Calculated properties

an unsupported (001) nanosheet comprising 4 cationic layers of orthorhombic Pca21-HfO2 (polar axis c, with 2 H2O taken up on each face and 1 × (H⁺ taken off on the positive face and H⁺ added on the negative face) per 26 Å² cell) was studied in one-shot HSE06 on r²SCAN+rVV10 orbitals and geometries (remark: not checked against measurements; rough, as the bare film leaves this phase), where its H2O uptake energy per cell with respect to the clean slab (negative values favor uptake) equals -5.019 eV.
a free-standing (011) film of 8 cation layers cut from polar orthorhombic (Pca21) Hf0.5Zr0.5O2 (polar axis c, Hf and Zr in alternate planes, with 1 × (O replaced by 2 F) on each face per 37 Å² cell, faces named by its polarization as cut) was studied in r²SCAN+rVV10 (remark: not checked against measurements; the film left that phase as it relaxed, and what it became depends on the search; rough, as the bare film leaves this phase), where its reaction energy ΔEr of the pristine film with HF, releasing H2O, per O replaced by 2 F (negative if favourable) equals -2.324 eV.
an unsupported (001) nanosheet comprising 8 cationic layers of orthorhombic Pca21-ZrO2 (polar axis c, with 2 × (O replaced by 2 F) on each face per 27 Å² cell, faces named by its polarization as cut) was studied in LDA on r²SCAN+rVV10 geometries (remark: not checked against measurements; the film left that phase as it relaxed, and what it became depends on the search; rough, as the bare film leaves this phase), where its reaction energy ΔEr of the pristine film with HF, releasing H2O, per O replaced by 2 F (negative if favourable) equals -2.883 eV.
Within r²SCAN+rVV10, a free-standing (101) film of 6 cation layers cut from rutile (P42/mnm) TiO2 (2×1 cell, with 1 NH3 taken up on each face per 50 Å² cell) is found to have a ΔE per adsorbed NH3 with respect to the clean film (negative when adsorption is favored) of -1.522 eV.
Within r²SCAN+rVV10, a free-standing (0001) film of 2 cation layers cut from wurtzite (P63mc) AlN (2×2 cell, with 3 × (OH⁻ added on the positive face and H⁺ added on the negative face) per 33 Å² cell, faces named by its polarization as cut) (remark: not checked against measurements; the film left that phase as it relaxed, and what it became depends on the search; the phase may yet survive in DFT; rough, as the bare film leaves this phase) is found to have a total-energy change per pair of compensating surface charges, relative to the bare film, with H2O consumed (negative if favored) of -2.452 eV.